r2SCAN meta-GGA predicts that a free-standing 0.62 nm thick (010) film of TiSi2 in Fddd (with a the shortest axis and c the longest, 9 atomic layers, both faces Si-terminated and cut 0.72 Å above the next Ti layer, with 4.9 Cl atoms/nm² adsorbed in an ordered layer on the top face) has a relaxed interlayer distance between layers 1 and 2 from the top of 0.597 Å, a relaxed interlayer distance between layers 2 and 3 from the top of 0.884 Å and a relaxed interlayer distance between layers 3 and 4 from the top of 0.450 Å.
r2SCAN meta-GGA predicts that a freestanding 1.17 nm thick membrane with (001) surface orientation, made of TaAs in I4<sub>1</sub>md, no. 109 (8 atomic layers thick, inequivalent surfaces, Ta termination on top) (remark: magnetic here, unlike the bulk, perhaps spuriously) has a relaxed interlayer distance between layers 1 and 2 from the top of 0.746 Å, a relaxed interlayer distance between layers 2 and 3 from the top of 1.995 Å and a relaxed interlayer distance between layers 3 and 4 from the top of 0.986 Å.
r2SCAN meta-GGA gives a freestanding 3.1 nm thick membrane with (111) surface orientation, made of Cu in Fm-3m, no. 225 (slab of 15 atomic layers, ordered H adlayer (9 atoms/nm²) on the top surface) a relaxed interlayer distance between layers 1 and 2 from the top of 2.093 Å, a relaxed interlayer distance between layers 2 and 3 from the top of 2.068 Å and a relaxed interlayer distance between layers 3 and 4 from the top of 2.070 Å.
r2SCAN meta-GGA gives a free-standing 4 nm thick (110) film of RhAl in Pm-3m (19 atomic layers) a relaxed interlayer distance between layers 1 and 2 from the top of 2.109 Å, a relaxed interlayer distance between layers 2 and 3 from the top of 2.100 Å and a relaxed interlayer distance between layers 3 and 4 from the top of 2.103 Å.
r2SCAN meta-GGA predicts that a freestanding 1.1 nm thick membrane with (100) surface orientation, made of CoSi in P2<sub>1</sub>3, no. 198 (20-atomic-layer slab, both surfaces Co/Si-terminated and cut 0.87 Å above the next Co/Si layer, ordered H adlayer on the top surface at 5.2 atoms/nm²) (remark: magnetic here, unlike the bulk, perhaps spuriously) has a relaxed interlayer distance between layers 1 and 2 from the top of 0.045 Å, a relaxed interlayer distance between layers 2 and 3 from the top of 0.705 Å and a relaxed interlayer distance between layers 3 and 4 from the top of 0.193 Å.
r2SCAN meta-GGA gives a freestanding 0.73 nm thick membrane with (111) surface orientation, made of Mo in Im-3m, no. 229 (slab of 8 atomic layers, ordered N adlayer (5.8 atoms/nm²) on the top surface) a relaxed interlayer distance between layers 1 and 2 from the top of 0.889 Å, a relaxed interlayer distance between layers 2 and 3 from the top of 0.732 Å and a relaxed interlayer distance between layers 3 and 4 from the top of 0.970 Å.
GGA-PBEsol gives a freestanding 0.68 nm thick membrane with (111) surface orientation, made of Pt in Fm-3m, no. 225 (number of atomic layers N = 3) a relaxed interlayer distance between layers 1 and 2 from the top of 2.274 Å and a relaxed interlayer distance between layers 2 and 3 from the top of 2.274 Å.
GGA-PBEsol gives a freestanding 1 nm thick membrane with (110) surface orientation, made of CoAl in Pm-3m, no. 221 (number of atomic layers N = 5) a relaxed interlayer distance between layers 1 and 2 from the top of 2.010 Å, a relaxed interlayer distance between layers 2 and 3 from the top of 1.990 Å and a relaxed interlayer distance between layers 3 and 4 from the top of 1.990 Å.
r2SCAN meta-GGA predicts that a free-standing 0.65 nm thick (112) film of TaP in I41md (6 atomic layers, unlike faces with the top one Ta-terminated) (remark: magnetic here, unlike the bulk, perhaps spuriously) has a relaxed interlayer spacing d_1,2 (layers numbered from the top, negative as they have exchanged places) of -0.038 Å, a relaxed interlayer distance between layers 2 and 3 from the top of 1.997 Å and a relaxed interlayer distance between layers 3 and 4 from the top of 0.426 Å.
r2SCAN meta-GGA predicts that a freestanding 1.71 nm thick membrane with (100) surface orientation, made of Rh in Fm-3m, no. 225 (number of atomic layers N = 9) has a relaxed interlayer distance between layers 1 and 2 from the top of 1.820 Å, a relaxed interlayer distance between layers 2 and 3 from the top of 1.908 Å and a relaxed interlayer distance between layers 3 and 4 from the top of 1.916 Å.
r2SCAN meta-GGA gives a freestanding 3.07 nm thick membrane with (100) surface orientation, made of NiSi in Pnma, no. 62 (slab of 48 atomic layers cleaved to leave Si 0.87 Å above the underlying Ni plane on each face) a relaxed interlayer distance between layers 1 and 2 from the top of 0.813 Å, a relaxed interlayer distance between layers 2 and 3 from the top of 0.068 Å and a relaxed interlayer distance between layers 3 and 4 from the top of 0.773 Å.
r2SCAN meta-GGA predicts that a freestanding 0.72 nm thick membrane with (110) surface orientation, made of Al<sub>3</sub>Sc in Pm-3m, no. 221 (5 atomic layers thick, Al-terminated top and bottom, top side covered with 4.2 ordered O adatoms per nm²) has a relaxed interlayer distance between layers 1 and 2 from the top of 1.384 Å, a relaxed interlayer distance between layers 2 and 3 from the top of 1.485 Å and a relaxed interlayer distance between layers 3 and 4 from the top of 1.540 Å.
r2SCAN meta-GGA predicts that a free-standing 1.38 nm thick (111) film of Al in Fm-3m (6 atomic layers) has a relaxed interlayer distance between layers 1 and 2 from the top of 2.323 Å, a relaxed interlayer distance between layers 2 and 3 from the top of 2.299 Å and a relaxed interlayer distance between layers 3 and 4 from the top of 2.321 Å.
r2SCAN meta-GGA predicts that a freestanding 0.44 nm thick membrane with (0001) surface orientation, made of NbSi<sub>2</sub> in P6<sub>2</sub>22, no. 180 (number of atomic layers N = 2) has a relaxed interlayer distance between layers 1 and 2 from the top of 2.153 Å.
r2SCAN meta-GGA predicts that a free-standing 1.04 nm thick (100) film of RuAl in Pm-3m (7 atomic layers, both faces Al-terminated, with 5.6 H atoms/nm² adsorbed in an ordered layer on the top face) has a relaxed interlayer distance between layers 1 and 2 from the top of 1.385 Å, a relaxed interlayer distance between layers 2 and 3 from the top of 1.516 Å and a relaxed interlayer distance between layers 3 and 4 from the top of 1.493 Å.
r2SCAN meta-GGA gives a freestanding 4.98 nm thick membrane with (111) surface orientation, made of Ag in Fm-3m, no. 225 (number of atomic layers N = 21) a relaxed interlayer distance between layers 1 and 2 from the top of 2.357 Å, a relaxed interlayer distance between layers 2 and 3 from the top of 2.350 Å and a relaxed interlayer distance between layers 3 and 4 from the top of 2.358 Å.
r2SCAN meta-GGA predicts that a freestanding 1.11 nm thick membrane with (111) surface orientation, made of Ir in Fm-3m, no. 225 (slab of 5 atomic layers, ordered O adlayer (7.8 atoms/nm²) on the top surface) has a relaxed interlayer distance between layers 1 and 2 from the top of 2.260 Å, a relaxed interlayer distance between layers 2 and 3 from the top of 2.216 Å and a relaxed interlayer distance between layers 3 and 4 from the top of 2.218 Å.
r2SCAN meta-GGA predicts that a freestanding 1.12 nm thick membrane with (110) surface orientation, made of W in Im-3m, no. 229 (number of atomic layers N = 5) has a relaxed interlayer distance between layers 1 and 2 from the top of 2.160 Å, a relaxed interlayer distance between layers 2 and 3 from the top of 2.249 Å and a relaxed interlayer distance between layers 3 and 4 from the top of 2.249 Å.
r2SCAN meta-GGA gives a free-standing 3.06 nm thick (110) film of Au in Fm-3m (21 atomic layers) a relaxed interlayer distance between layers 1 and 2 from the top of 1.255 Å, a relaxed interlayer distance between layers 2 and 3 from the top of 1.590 Å and a relaxed interlayer distance between layers 3 and 4 from the top of 1.404 Å.
r2SCAN meta-GGA gives a freestanding 0.47 nm thick membrane with (110) surface orientation, made of Nb in Im-3m, no. 229 (number of atomic layers N = 2) a relaxed interlayer distance between layers 1 and 2 from the top of 2.136 Å.
r2SCAN meta-GGA predicts that a freestanding 0.59 nm thick membrane with (101) surface orientation, made of WSi<sub>2</sub> in I4/mmm, no. 139 (slab of 6 atomic layers cleaved to leave Si 0.99 Å above the underlying W plane on each face) has a relaxed interlayer distance between layers 1 and 2 from the top of 0.900 Å, a relaxed interlayer distance between layers 2 and 3 from the top of 0.928 Å and a relaxed interlayer distance between layers 3 and 4 from the top of 1.006 Å.
r2SCAN meta-GGA gives a freestanding 0.74 nm thick membrane with (111) surface orientation, made of NiAl in Pm-3m, no. 221 (9 atomic layers thick, Al-terminated top and bottom, top side covered with 7.1 ordered F adatoms per nm²) a relaxed interlayer distance between layers 1 and 2 from the top of 1.064 Å, a relaxed interlayer distance between layers 2 and 3 from the top of 0.478 Å and a relaxed interlayer distance between layers 3 and 4 from the top of 0.966 Å.
r2SCAN meta-GGA gives a freestanding 0.7 nm thick membrane with (001) surface orientation, made of Ni<sub>2</sub>Si in Pnma, no. 62 (slab of 12 atomic layers cleaved to leave Ni 0.64 Å above the underlying Si plane on each face) a relaxed interlayer distance between layers 1 and 2 from the top of 0.423 Å, a relaxed interlayer distance between layers 2 and 3 from the top of 0.398 Å and a relaxed interlayer distance between layers 3 and 4 from the top of 0.811 Å.
r2SCAN meta-GGA predicts that a freestanding 0.31 nm thick membrane with (111) surface orientation, made of NiSi<sub>2</sub> in Fm-3m, no. 225 (slab of 3 atomic layers cleaved to leave Si 0.78 Å above the underlying Ni plane on each face) has a relaxed interlayer distance between layers 1 and 2 from the top of 0.549 Å and a relaxed interlayer distance between layers 2 and 3 from the top of 0.549 Å.